Simulation summary

Formula & Symmetry & Functional & Softest optical mode frequency at q = 0 (negative if unstable) [cm⁻¹] \\
\hline
Ni₂PtRh₂Fe₃ & Cm & PET-OMat-S (machine-learned potential) & 71.30 \\
AgNi₄Pt₅ & P4/mmm & EAM (force field) & 35.22 \\
Sn2HgSeTe2 & I4/mmm & DFT-PBEsol & -26.31 \\
LaScSe₃ & P2₁/m & DFT-PBEsol & 37.60 \\
Ta4Os & I4/m & DFT-HSE06 & 124.8 \\
UCo2Ni2Pb & Imm2 & MACE-MPA-0 (machine-learned potential) & 24.42 \\
CuPbH6 & R-3m & PET-OMat-S (machine-learned potential) & -233.1 \\
TiSnO₃ & I4/m & SevenNet-0 (machine-learned potential) & 14.33 \\
Hg₂MgTe₃ & P3̄m1 & MACE-MPA-0 (machine-learned potential) & -40.54 \\
ZnSnHgSe₃ & P3m1 & PET-OMat-S (machine-learned potential) & -32.67 \\
Al₄MgLa & F4̄3m & MACE-MPA-0 (machine-learned potential) & 103.6 \\
HgCdPb₂Se₄ & I4̄2m & DFT (LDA) & 14.40 \\